## amorphous SiO2 with 4.1 OH per nm², reaction O-H* + Zr(NMe2)4 → O-Zr(NMe2)3* + HNMe2 (first ligand exchange), 1.45 nm² cell
HSE06-D3(BJ)//r²SCAN+rVV10 results
remark: one patch of a glass that a learned potential made
calculated thin-slab E_g including surface states prior to reaction: 7.32 eV
E_HOMO (slab, vs. vacuum, before reaction): -9.10 eV
lowest unoccupied energy level of the starting slab with respect to vacuum: -1.78 eV

## H-terminated Si(111) (one H per surface Si atom), etch step (*Si)GeH2(OH) + HF(g) + H2O(g) → *SiH + GeH2F(OH)(g) + H2O(g) (HF breaking the last Ge-Si back bond, with H2O as the proton's relay), A_cell = 1.15 nm²
HSE06-D3(BJ)//r²SCAN+rVV10 results
remark: its k-points omit Γ, so the gap may be too wide; the reference surface relaxed to a lower form; the saddle covers only part of the step
calculated E_gap (thin slab, incl. surface states, TS): 1.83 eV